crystal; symmetry; system; method; remark; result; experiment
Sr2RuH6; Fm-3m; +2% biaxial strain in the (001) plane; mBEEF; -; "elastic strain energy 3.213 meV/atom; mean in-plane normal stress in the tension-positive convention 2.257 GPa"; -
BaVO2; R-3m; -; GGA-PBEsol; not the ground state; cell volume per atom 13 A^3/atom; -
Hf2VSe4Te2; P3m1; on the lattice of Hf2SnSe4Te2; MGGAC; -; "average DOS within approximately ±0.2 eV of the Fermi level 0.264 states/eV per atom; degree of spin polarisation around EF 63.76 %; maximum local spin moment 1.775 Bohr magnetons"; -
Cs2KRbAu2P2; Pm; -; r²SCAN; -; "theoretical density 5.356 g/cm^3; mean distance to the closest neighbouring atom 2.955 Å; length of lattice vector a 6.419 Å; unit-cell edge length b 6.559 Å; unit cell dimension c 6.566 Å; angle between the a and c axes of the conventional cell 108.3 degrees"; -
indium orthoarsenate (InAsO4); C222_1; -; GGA-PBEsol; doubtful: it relaxed to a cell whose proportions differ from the given one's by over 8%; total (electronic + ionic) dielectric constant 7; -
CaPdAu; Imma; -; r²SCAN+rVV10+SOC; -; cell volume per atom 19 A^3/atom; -
Li2ThSnSe4; P2/m; -; GGA-PBEsol; -; theoretical minimum vertical band gap 0.894 eV; -
LiNi2P2; I4/mmm; -; HSE; -; min. optical phonon freq. at Γ (imag. as negative) 164.1 cm-1; -
potassium gallium disulfide (KGaS2); I4/mcm; -; r²SCAN; without LO-TO splitting; highest Γ-point phonon frequency 385 cm-1; -
In4P2AsSb; P3m1; -1% biaxial strain in the (0001) plane; vdW-DF2; -; theoretical Eg 0.0 eV; -
In4GaAs3Sb2; R3m; at 1.5 GPa; HSE; -; theoretical Eg 0.0 eV; -
TaNb2Mo; Immm; -; HSE; -; "average DOS within approximately ±0.2 eV of the Fermi level 0.787 states/eV per atom; Fermi velocity averaged over the Fermi surface 5.290 10⁵ m/s"; -
ZrC2; P6/mmm; -; LDA; -; theoretical Eg 0.0 eV; -
Ir7In; Fm-3m; -; LDA; -; cell volume per atom 14 A^3/atom; -
CaNbNO2; P4mm; -; TPSSh; -; theoretical Eg 2.9 eV; CaNbNO2 (Pnma): optical gap 1.9 eV (powder, diffuse reflectance onset)
CaCd3O4; Pm-3m; -; r²SCAN; -; min. optical phonon freq. at Γ (imag. as negative) 101.6 cm-1; -